Within spin-polarized r2SCAN+rVV10 on geometries relaxed without spin, the TiN/o-Hf$_{0.5}$Zr$_{0.5}$O$_2$/TiN stack in short circuit ((001)-oriented Pca2_1 film, Ti-terminated (111) electrodes) (8 cation planes thick, ordered alloy, rock-salt TiN strained to fit the film, abrupt single-domain model, polarization counted from cubic fluorite, with 1/2 H added for each outermost cation at its top interface, at the top electrode) (remark: the same calculation in r2SCAN+rVV10 missed its lab check; includes any change in the interface's bonding) is found to have an electron barrier change ΔΦ$_n$ upon polarization switching (away from the electrode minus toward it) of -0.51 eV.